Within LAK, Ga2SbS4 (I4/m) (under biaxial strain of +2.4% in the (001) plane, other dimensions fixed) (remark: doubtful: a missing or small moment may come from starting with too little spin, or none) is found to have a density of states within about 0.2 eV of the Fermi level of 0.701 states/eV per atom. VPd3 (Pm-3m) (uniaxial strain ε = +0.75% along [111]) was studied in r2SCAN+SOC (remark: not the ground state), where its density of states within about 0.2 eV of the Fermi level equals 1.171 states/eV per atom, its largest spin moment on one atom equals 1.640 μB and its largest orbital moment on one atom, in size equals 0.024 μB. CoIr7 (Fm-3m) was studied in DFT (PBEsol), where its density of states within about 0.2 eV of the Fermi level equals 1.194 states/eV per atom, its spin polarisation near the Fermi level equals 16.45 %, its shear modulus (Hill average) equals 215.0 GPa, its Young's modulus (Hill average) equals 526.7 GPa, its elastic constant C11 equals 544.2 GPa and its elastic constant C12 equals 206.9 GPa. Within LAK, VMoS4 (Pm) (on the lattice of ZrMoS4) is found to have a density of states within about 0.2 eV of the Fermi level of 0.444 states/eV per atom. Within AM05, hcp Ru (uniaxial strain ε = -2% along [1-100]) is found to have a density of states within about 0.2 eV of the Fermi level of 0.760 states/eV per atom, a mean Fermi velocity of 6.817 10⁵ m/s and a uniaxial stress, positive in tension of -11.84 GPa. Within HSE12s, Ir2Ag3 (R-3m) is found to have a density of states within about 0.2 eV of the Fermi level of 0.609 states/eV per atom, a shear modulus (Hill average) of 64.71 GPa, a Young's modulus (Hill average) of 173.7 GPa, an elastic constant C11 of 347.7 GPa, an elastic constant C12 of 158.0 GPa and an elastic constant C13 of 100.3 GPa. Rh2PtGa (P4/mmm) (at the lattice parameters of Rh2PtSn) was studied in DFT (PBEsol), where its density of states within about 0.2 eV of the Fermi level equals 0.977 states/eV per atom, its mean Fermi velocity equals 3.521 10⁵ m/s, its Drude plasma energy (mean over directions) equals 5.194 eV, its Drude plasma energy (in the basal plane) equals 4.989 eV, its Drude plasma energy (along c) equals 5.581 eV and its resistivity times mean free path, ρλ (mean over directions) equals 8.215 10⁻¹⁶ Ω m². Ta6Te3S (Amm2) was studied in HSE06+D3(BJ) (remark: doubtful), where its density of states within about 0.2 eV of the Fermi level equals 0.481 states/eV per atom. Within DFT-LDA, HfPdGe (P6_3mc) is found to have a density of states within about 0.2 eV of the Fermi level of 0.268 states/eV per atom. Within hybrid DFT (HSE06), Hf2ZrAl3 (Cmmm) (at the lattice parameters of Hf2ZrIn3) is found to have a density of states within about 0.2 eV of the Fermi level of 0.576 states/eV per atom. NbAgCo3Ni (R3m) (under biaxial strain of +1.5% in the (0001) plane, other dimensions fixed) was studied in MS0, where its density of states within about 0.2 eV of the Fermi level equals 0.596 states/eV per atom, its spin polarisation near the Fermi level equals -0.94 % and its largest spin moment on one atom equals 1.446 μB. Within DFT (PBEsol), Pt2NiAl3 (R3m) (under biaxial strain of +1% in the (11-20) plane, other dimensions fixed) is found to have a density of states within about 0.2 eV of the Fermi level of 0.476 states/eV per atom, an energy relative to the unstrained cell of 3.106 meV/atom and a mean in-plane stress, positive in tension of 2.971 GPa.